DFT results

LDA run on HgBeS2 (#115), Al_Hg, sublattice concentration 1/8 (remark: doubtful: it includes the strain energy of another functional's geometry) finished: substitution energy E_sub = -0.8 eV
PBEsol run on GaAl3B2As6 (P3m1), Se substituting for As (site 3 of 6), 1 in 24 (remark: doubtful) finished: substitution energy E_sub = -0.1 eV
HSE06 run on BaIr (P63/mmc), Pt substituting for Ir (site 1 of 2), 1 in 16 (remark: doubtful: the cell isn't fully relaxed) finished: substitution energy E_sub = -1.7 eV
TM run on TaNb2VO8 (#10), Sc_Nb, sublattice concentration 1/4 (remark: doubtful: it includes the strain energy of another functional's geometry) finished: substitution energy E_sub = -3.3 eV
PET-MAD-S 1.6 (machine-learned potential) run on AuSbTe2 (#65), I_Te, sublattice concentration 1/16 finished: substitution energy E_sub = 0.4 eV
PBEsol run on VTa4Ti3C4 (#156), Hf_Ti (site 1 of 3), sublattice concentration 1/12 finished: substitution energy E_sub = 0.1 eV
r2SCAN run on KRbBrI (#123), Te_I, sublattice concentration 1/8 finished: substitution energy E_sub = 2.6 eV
r2SCAN run on Hf5Si3 (#193), Ti_Si, sublattice concentration 1/12 finished: substitution energy E_sub = 3.1 eV